crystal  system  functional  remark  result
interstitial O₂ molecule in InGaZnO₄ (amorphous, 270 K/ps cooling)  at a site beside a void where it rests at charge 0 as a triplet O2 molecule, with O bonded to In at 2.60 Å, and O bonded to Zn at 2.37 Å  DFT-r2SCAN  a learned potential made the glass; not checked against measurements, and a related check on crystals missed; one site in one model  effective correlation energy U 0.35 eV
interstitial H near the interface of nitrided SiO2 on 4H-SiC(11-20)  3.8 Å into the 4H-SiC from interface 2, bonded to 1 C + 1 Si at charge +1, bonded to 3 Si at charge -1  TASK  one site in one model; the same calculation in HSE06 missed its lab check  effective correlation energy U (charge 0) -1.60 eV
SiO2 on Si(001) under 1.5% biaxial tension  Si dangling bond (backed by three Si, a model of the Pb1 centre) near the interface, distance from interface 1 into the Si: 1.1 Å  HISS  one site in one model; the same calculation in HSE06 failed its lab check  effective correlation energy U (charge 0) 1.23 eV
peroxide defect formed by hole self-trapping (charge state +2) in a-Ga₂O₃  on atoms within a few Å of an O site at the top of the valence band, originally bonded to Ga at 1.76 Å, Ga at 1.83 Å  HSE06 (relaxed in HSE06)  a learned potential made the glass; not checked against measurements, and a related check on crystals missed; one site in one model  effective correlation energy U -0.91 eV